Simulation summary

Task: estimate the r2SCAN+rVV10 result for antimony-121 Mössbauer spectra of Fr2LiSbCl6 in Fm-3m, cubic.
Answer: δ(Sb) relative to InSb -10.80 mm/s and eQV_zz(Sb) 0.00 mm/s

Q: What does DFT (r2SCAN) give for antimony-121 Mössbauer spectra of skutterudite iridium triantimonide?
A: The δ(Sb) relative to InSb is -0.05 mm/s, the eQV_zz(Sb) is 7.38 mm/s, the V_zz at the Sb nucleus is -16.8 ×10²¹ V/m² and the Sb-site field-gradient asymmetry parameter is 0.72.

Q: What does r2SCAN+rVV10 give for the 121Sb Mössbauer spectrum of BaRhBiSb in Cmcm?
A: The δ(Sb) relative to InSb is -0.54 mm/s, the eQV_zz(Sb) is -12.85 mm/s, the V_zz at the Sb nucleus is 29.3 ×10²¹ V/m² and the Sb-site field-gradient asymmetry parameter is 0.59.

Task: estimate the DFT (r2SCAN) result for antimony-121 Mössbauer spectra of TiTa2Sb in P42/mmc, tetragonal.
Answer: δ(Sb) relative to InSb 3.51 mm/s, eQV_zz(Sb) 1.33 mm/s and V_zz at the Sb nucleus -3.04 ×10²¹ V/m²

Task: estimate the r2SCAN+rVV10 result for the 121Sb Mössbauer spectrum of PuSn2Sb in P4/mmm.
Answer: δ(Sb) relative to InSb -1.38 mm/s, eQV_zz(Sb) -12.73 mm/s, V_zz at the Sb nucleus 29.0 ×10²¹ V/m² and Sb-site field-gradient asymmetry parameter 0.01

Task: estimate the r2SCAN+rVV10 result for antimony-121 Mössbauer spectra of La6AlSb2 in P-62m, hexagonal.
Answer: δ(Sb) relative to InSb 1.35 mm/s, eQV_zz(Sb) -1.17 mm/s, V_zz at the Sb nucleus 2.66 ×10²¹ V/m² and Sb-site field-gradient asymmetry parameter 0.00

Task: estimate the DFT (r2SCAN) result for the 121Sb Mössbauer spectrum of CsSb(PO4)2 in P-3.
Answer: δ(Sb) relative to InSb 9.44 mm/s, eQV_zz(Sb) 0.12 mm/s, V_zz at the Sb nucleus -0.28 ×10²¹ V/m² and Sb-site field-gradient asymmetry parameter 0.00

Q: What does DFT (r2SCAN) give for antimony-121 Mössbauer spectra of RbNiSbF6 in P3, trigonal?
A: The δ(Sb) relative to InSb is -8.82 mm/s, the eQV_zz(Sb) is 7.93 mm/s, the V_zz at the Sb nucleus is -18.1 ×10²¹ V/m² and the Sb-site field-gradient asymmetry parameter is 0.00.